{"formula": "RbLiZnTeS", "sg": "C2221", "xc": "optB86b-vdW", "directional harmonic mean hole mass ⟨1/m_h*⟩⁻¹ [m0]": 0.703}
{"formula": "Cd3HgSSe3", "sg": "Amm2", "xc": "HSE06", "directional harmonic mean hole mass ⟨1/m_h*⟩⁻¹ [m0]": 0.229, "ΔH_mix relative to Cd4SSe3 (Amm2) and Hg4SSe3 (Amm2) [meV per atom]": 4.734}
{"formula": "NaAgGa2Te4", "sg": "I-4", "xc": "HSE06", "directional harmonic mean hole mass ⟨1/m_h*⟩⁻¹ [m0]": 0.319}
{"formula": "CaPb2SnTe3S", "sg": "Pm", "xc": "PBEsol", "directional harmonic mean hole mass ⟨1/m_h*⟩⁻¹ [m0]": 0.117, "highest Γ-point phonon frequency of the simulation cell [cm^-1]": 192.5, "ΔH_mix relative to CaPb2SnTe4 (P2/m) and CaPb2SnS4 (P2/m) [meV per atom]": 36.71}
{"formula": "FeC6Sn2N6", "sg": "P-3", "case": "atomically thin sheet, layer count 1", "xc": "rVV10", "directional harmonic mean hole mass ⟨1/m_h*⟩⁻¹ [m0]": 2.879}
{"formula": "Ti3Pt2NiSi3", "sg": "Imm2", "xc": "r2SCAN", "directional harmonic mean hole mass ⟨1/m_h*⟩⁻¹ [m0]": 1.139}
{"formula": "CuI", "sg": "P-3m1", "case": "sheet, 3 layers", "xc": "SCAN", "directional harmonic mean hole mass ⟨1/m_h*⟩⁻¹ [m0]": 0.586}
{"formula": "LaPtSbO6", "sg": "P312", "xc": "PBEsol", "remark": "doubtful", "directional harmonic mean hole mass ⟨1/m_h*⟩⁻¹ [m0]": 2.321}
{"formula": "Li2ReBr6", "sg": "P-31m", "xc": "HSE06", "remark": "not the ground state; doubtful", "directional harmonic mean hole mass ⟨1/m_h*⟩⁻¹ [m0]": 1.354}
{"formula": "Mo2S3Te", "sg": "C2/m", "case": "sheet, 1 layer", "xc": "LDA", "directional harmonic mean hole mass ⟨1/m_h*⟩⁻¹ [m0]": 4.029}
{"formula": "Bi2Sb2STe5", "sg": "P2/m", "case": "sheet, 1 layer", "xc": "r2SCAN+rVV10", "directional harmonic mean hole mass ⟨1/m_h*⟩⁻¹ [m0]": 0.529}
{"formula": "Y2ScAg3S6", "sg": "P31m", "xc": "WC", "remark": "doubtful", "directional harmonic mean hole mass ⟨1/m_h*⟩⁻¹ [m0]": 0.515}
{"formula": "SnPt2Se6", "sg": "P-31m", "case": "atomically thin sheet, 2 layers thick", "xc": "HSE06+D3", "remark": "doubtful", "directional harmonic mean hole mass ⟨1/m_h*⟩⁻¹ [m0]": 1.016}
{"formula": "WMoS3Se", "sg": "Pmn21", "case": "sheet, 2 layers", "xc": "rVV10", "directional harmonic mean hole mass ⟨1/m_h*⟩⁻¹ [m0]": 1.110}
{"formula": "Ga3Al2N2P3", "sg": "Cm", "xc": "r2SCAN", "directional harmonic mean hole mass ⟨1/m_h*⟩⁻¹ [m0]": 0.409}
{"formula": "Ga2GeSe", "sg": "I-42d", "xc": "PBEsol", "directional harmonic mean hole mass ⟨1/m_h*⟩⁻¹ [m0]": 0.065, "arithmetic mean of the Voigt and Reuss shear moduli [GPa]": 32.14, "Hill Young's modulus E_H [GPa]": 81.24, "elastic stiffness coefficient c11 [GPa]": 85.36, "elastic stiffness coefficient c12 [GPa]": 44.91}